Compound & Space group & Functional & Result \\
\hline
CoGe₂Np & Cmcm & r²SCAN & plasma frequency 3.00 eV; rms Fermi velocity 3.26 ×10⁵ m/s; resistivity times mean free path 19.1 ×10⁻¹⁶ Ω m²; lowest plasma frequency 1.89 eV; highest plasma frequency 4.03 eV; resistivity times mean free path along best axis 11.1 ×10⁻¹⁶ Ω m² \\
Sr2GeO4 & I4/mmm & r²SCAN & electron density of states mass 0.42 m_e; effective density of conduction states at 300 K 6.8e+18 per cm³; distance to the next conduction band 2.12 eV; hole mass 1.8 m_e; hole density of states mass 3.5 m_e; effective density of valence states at 300 K 1.6e+20 per cm³ \\